| crystal | space group | system | functional | remark | net spin moment of the cell [μB] | largest spin moment on one atom [μB] |
|---|---|---|---|---|---|---|
| trigonal ordered MoS0.25Se0.75Te | P3m1 | bismuth substituting for tellurium (Bi_Te) (site 3 of 4), site fraction 1/12 | DFT (LDA) | doubtful | 0.000 | 0.000 |
| RbC2N3 | Pbcm | neutral Rb vacancy, 24-atom cell | DFT-PBE | - | 1 | 0.099 |
| zhangpeishanite (BaFCl) | - | neutral vacant barium site (Va_Ba), 24-atom supercell | DFT-r2SCAN | - | 2 | 0.284 |
| monoclinic GeSi2N4 | P21/m | neutral nitrogen interstitial (N_i), 28-atom supercell | AM05 | - | 1 | 0.541 |
| rhombohedral manganese(II) oxide | R-3m | neutral vacant manganese site (Va_Mn), 28-atom supercell | LAK | - | 3 | 4.464 |
| tetragonal aluminum arsenide | I-4m2 | neutral vacant aluminum site (Va_Al), 32-atom supercell at -1% (001) epitaxial strain | DFT-PBEsol | doubtful | 0.480 | 0.033 |
| monoclinic GeSSe | Cc | antimony substituting for selenium (Sb_Se), 8.33% Sb substitution | DFT-PBEsol | - | 1 | 0.249 |
| trigonal ordered Al0.5Ga0.5CuO2 | P-3m1 | neutral vacant gallium site (Va_Ga), 32-atom supercell | PBE+U | - | 3 | 0.252 |
| rhombohedral ZrSiC2 | R3m | indium substituting for silicon (In_Si), site fraction 1/7 | revTPSS | doubtful | 0.333 | 0.015 |
| orthorhombic lithium hydrosulfide | Pmc21 | neutral vacant hydrogen site (Va_H) (site 2 of 2), 24-atom supercell | DFT (LDA) | - | 1 | 0.319 |
| monoclinic HfO2 | P21/c | neutral Hf vacancy, 24-atom cell | DFT-PBE | doubtful: the moment doesn't fit the electron count, so bands are partly filled on this k-mesh | 2.134 | 0.669 |
| orthorhombic In2ScN3 | Cmc21 | neutral vacant scandium site (Va_Sc), 24-atom supercell | DFT-PBE | - | 3 | 0.537 |
| rhombohedral ordered LaGa0.5Al0.5O3 | R-3 | lead substituting for gallium (Pb_Ga), site fraction 1/4 | DFT-PBE | - | 0.998 | 0.279 |
| trigonal In2GaP3 | P3m1 | neutral phosphorus interstitial (P_i), 24-atom supercell | DFT (LDA) | doubtful | 0.120 | 0.044 |
| alpha-CaAlF5 | C2/c | Ge substituting for Al, 1 in 4 | DFT-PBEsol | - | 1 | 0.387 |
| hexagonal bismuth telluroiodide | P63mc | sulfur substituting for iodine (S_I), site fraction 1/8 | PBE+D3(BJ) | doubtful: the moment doesn't fit the electron count, so bands are partly filled on this k-mesh | 0.889 | 0.161 |
| low cristobalite (silica) | - | gallium substituting for silicon (Ga_Si), 12.5% Ga substitution | DFT-PBE | - | 0.998 | 0.121 |
| monoclinic Ba2LaTaO6 | C2/m | silver substituting for barium (Ag_Ba), site fraction 1/8 | DFT-PBE | - | 1 | 0.318 |
| trigonal TiSiC2 | P3m1 | tantalum substituting for titanium (Ta_Ti) (site 3 of 4), site fraction 1/12 | DFT-PBEsol | doubtful | 0.106 | 0.013 |
| GeSe | - | Sb substituting for Se in a sheet, under -1% of biaxial strain in its plane, 1 in 16 | DFT-PBE | - | 1 | 0.204 |
| hexagonal ordered Cs0.5Rb0.5NiCl3 | P-6m2 | neutral vacant chlorine site (Va_Cl) (site 1 of 2), 30-atom supercell | DFT-PBEsol | - | 11 | 1.430 |
| rutile-type nickel fluoride | - | lithium substituting for nickel (Li_Ni), site fraction 1/8 | DFT-PBEsol | not the ground state | 14.96 | 1.774 |
| hexagonal KHgSb | P63/mmc | neutral antisite mercury on the antimony sublattice (Hg_Sb), 24-atom supercell | DFT-PBE | doubtful: a missing or small moment may come from starting with too little spin, or none | 0.000 | 0.000 |
| orthorhombic lithium gallium selenide | - | iodine substituting for selenium (I_Se) (site 1 of 2), site fraction 1/16 | PBEsol+D3(BJ) | - | 0.926 | 0.256 |